Calculated properties

With r²SCAN+rVV10, we obtain for the K interstitial in In4As3P (P-43m) a volume occupied by a single inserted K atom of 34.2 Å³ and a K-induced change in net cell magnetic moment (one atom added) of 0.00 μ_B.
Calculations on the K interstitial in orthorhombic Gd2TiO5 with r²SCAN yield a volume occupied by a single inserted K atom of 13.9 Å³ and a K-induced change in net cell magnetic moment (one atom added) of 1 μ_B.